Calculated properties

## Cs2SrZn2Se4 (space group C2/m)
PET-OMAD-S+D3(BJ) (machine-learned potential) results
G_VRH: 21.40 GPa
Hill Young's modulus E_H: 51.95 GPa
ν_H: 0.214
longitudinal wave velocity of the polycrystalline aggregate: 3.353 km/s
polycrystalline shear wave velocity: 2.022 km/s
elastic Debye temperature θ_D: 218.7 K